transition-state theory on r2SCAN+rVV10 gives the reaction O-H* + BCl3 → O-BCl2* + HCl (first ligand exchange) on hydroxylated α-cristobalite SiO$_2$(101) with 4.9 single silanols per nm² (1.63 nm² simulation cell) (remark: this method missed its lab check on barriers; a lower path may exist; other bonds change too) a log10[k(100 °C)/s⁻¹], starting from the adsorbed state of 7.6 and a log10[k(200 °C)/s⁻¹], starting from the adsorbed state of 8.6.